Computed values

Q: What does DFT-r2SCAN give for Ba2PoO4 in Cmce?
A: The ΔH_f is -2.20 eV atom⁻¹.

Task: estimate the r2SCAN+rVV10 result for SrV2O6 in Cmc21 (no spin).
Answer: ΔH_f -2.83 eV atom⁻¹

Q: What does r2SCAN+rVV10 give for Mn3Re2Cl14 in C2?
A: The ΔH_f is -1.26 eV atom⁻¹.

Task: estimate the DFT-HSE06 result for LiCuB2Se4 in I-4.
Answer: ΔH_f -0.44 eV atom⁻¹

Task: estimate the DFT-PBE result for zinc succinate (ZnH4C4O4) in C2.
Answer: ΔH_f -0.77 eV atom⁻¹

Task: estimate the DFT-PBE result for Dy2Pd2Pb in P4/mbm.
Answer: ΔH_f -0.84 eV atom⁻¹

Q: What does DFT-PBE give for Sr2FeSbO6 in P21/c?
A: The ΔH_f is -2.05 eV atom⁻¹.

Q: What does DFT-r2SCAN give for Ac2TeI4 in C2/m?
A: The ΔH_f is -1.84 eV atom⁻¹.